C on Si's site near the interface of nitrided SiO2 on the polar faces of 4H-SiC, Si-face 4H-SiC(0001)/nitrided SiO2 interface 1, 3.2 Å on the 4H-SiC side
functional: r2SCAN meta-GGA
remark: one site in one model; the same calculation in HSE06 missed its lab check
(+1/0) charge transition level above the VBM of 4H-SiC: 0.33 eV
(0/-1) charge transition level above the VBM of 4H-SiC: 2.13 eV